Calculated properties

When the reaction Co(EtCp)2* → Co(EtCp)* + (EtCp)* on Si-terminated CoSi2(111) precovered with 2.7 N(CH3)2 per nm² (1.49 nm² cell) is calculated with rev-vdW-DF2, the Co-C distance in the transition state (breaking bond) is 2.42 Å, the magnitude of the transition state's imaginary frequency (rigid slab) is 67 cm-1, the net Bader charge on the adsorbate in the transition state is -0.49 e and the zero-point correction to the forward barrier is -0.06 eV.